DFT results

Task: estimate the CCSD(T)//ωB97X-D3(BJ) result for the gas-phase ion-pair formation e⁻ + TiClI → TiI⁺ + Cl⁻ + e⁻ (remark: not checked against measurements).
Answer: 0 K thermochemical threshold energy 8.39 eV

Q: What does B2GP-PLYP-D3(BJ)//ωB97X-D3(BJ) give for the gas-phase dissociative electron attachment e⁻ + MoCl4(NCMe) → MoCl4⁻ + MeCN (NCMe: acetonitrile) (remark: not checked against measurements)?
A: The 0 K thermochemical threshold energy is -1.79 eV.

Q: What does ωB97M-V//ωB97X-D3(BJ) give for the appearance of S⁺ from gaseous WSCl under electron impact (co-products: WCl + 2 e⁻) (remark: not checked against measurements)?
A: The 0 K thermochemical threshold energy is 15.84 eV.

Task: estimate the r2SCAN-D4//ωB97X-D3(BJ) result for the gas-phase dissociative electron attachment e⁻ + MnOBr2 → MnBr2⁻ + O (remark: not checked against measurements).
Answer: 0 K thermochemical threshold energy 1.90 eV

Q: What does ωB97M-V//ωB97X-D3(BJ) give for the gas-phase dissociative ionization e⁻ + AlMe2(CF3) → AlMe(CF3)⁺ (rearranged) + CH3 + 2 e⁻ (remark: not checked against measurements)?
A: The 0 K thermochemical threshold energy is 9.38 eV.

Task: estimate the PBE0-D3(BJ)//ωB97X-D3(BJ) result for the gas-phase DEA pathway from GaH(OH)<sub>2</sub> to the fragment anion OH⁻ and its neutral counterpart GaH(OH) (remark: not checked against measurements).
Answer: 0 K thermochemical threshold energy 2.73 eV

Task: estimate the r2SCAN-D4//ωB97X-D3(BJ) result for the gas-phase dissociative ionization e⁻ + WMe3 → WMe2 + CH3⁺ + 2 e⁻ (remark: not checked against measurements).
Answer: 0 K thermochemical threshold energy 13.02 eV

Task: estimate the ωB97M-V//ωB97X-D3(BJ) result for the gas-phase ion-pair dissociation e⁻ + GaH<sub>2</sub> → GaH⁺ + H⁻ + e⁻ (remark: not checked against measurements).
Answer: 0 K thermochemical threshold energy 9.31 eV

Q: What does CCSD(T)//ωB97X-D3(BJ) give for the gas-phase dissociative ionization e⁻ + H2O2 → OH⁺ + OH + 2 e⁻ (parent molecule: hydrogen peroxide)?
A: The 0 K thermochemical threshold energy is 14.96 eV.

Q: What does r2SCAN-D4//ωB97X-D3(BJ) give for the gas-phase DEA pathway from BF(OH) to the fragment anion OH⁻ and its neutral counterpart BF (remark: not checked against measurements)?
A: The 0 K thermochemical threshold energy is 2.73 eV.

Q: What does r2SCAN-D4//ωB97X-D3(BJ) give for the gas-phase ion-pair dissociation e⁻ + CrO<sub>2</sub>(NH<sub>2</sub>)<sub>2</sub> → CrO(NH<sub>2</sub>)<sub>2</sub>⁺ + O⁻ + e⁻ (remark: not checked against measurements; the double hybrid and the other functionals disagree; a structure keeps a stray imaginary mode)?
A: The 0 K thermochemical threshold energy is 11.63 eV.

Q: What does B2GP-PLYP-D3(BJ)//ωB97X-D3(BJ) give for the gas-phase dissociative ionization e⁻ + WCl5(NHMe) → WCl5⁺ + NHMe + 2 e⁻ (remark: not checked against measurements)?
A: The 0 K thermochemical threshold energy is 10.93 eV.